First-principles data

Q: What does r²SCAN give for the (111) surface of Sc5Ta2N8 [C2/m]?
A: The work function φ is 2.5 eV.

Task: estimate the r²SCAN result for cubic Sr₃Al₂Mo₃O₆N₆ (110) [Ia3̄].
Answer: surface energy per unit area 1.1 J/m^2

Q: What does HSE06 give for trigonal LiAgGa₂O₄ [P3̄m1]?
A: The computed Eg^dir is 4.20 eV and the computed Eg^SOC is 2.97 eV.

Task: estimate the HSE06 result for orthorhombic Ni₃(PO₄)₂ [Cmce] (remark: the magnetic order is undecided).
Answer: net spin moment 0.2 μB per atom

Task: estimate the r²SCAN+rVV10 result for monoclinic AgAlGe₂S₄ [P2₁/c].
Answer: formation energy from the elements -0.5 eV/atom

Task: estimate the r²SCAN result for trigonal ordered Ge₀.₁₂₅Si₀.₈₇₅C [P3m1].
Answer: formation energy from the elements -0.2 eV/atom

Q: What does r²SCAN+U+rVV10 give for YMoO3 [Pnma]?
A: The ρ_calc is 6.31 g/cm³ and the E_hull (compound itself excluded from the hull) is -34 meV/atom.

Q: What does an optimally tuned hybrid (PBE-based) give for triclinic Mg₂Ga₃S₆ [P1]?
A: The tuned short-range exact-exchange mixing parameter is 35.8 % and the second central moment of the Wannier function used in the tuning procedure is 1.91 Å².

Q: What does r²SCAN+U give for tetragonal Pb₂NiF₆ [P4₂/ncm]?
A: The formation energy from the elements is -2.5 eV/atom.

Task: estimate the r²SCAN result for the (101) surface of Rh2Ir2Pt4P3 [I41md].
Answer: surface energy per unit area 1.8 J/m^2

Task: estimate the r²SCAN result for trigonal TiNi₇Hg₃ [P3̄].
Answer: volume per atom 14 Å3/atom

Task: estimate the r²SCAN+rVV10 result for hexagonal V₂ZnAl₂C [P6₃/mmc].
Answer: net spin moment 0.0 μB per atom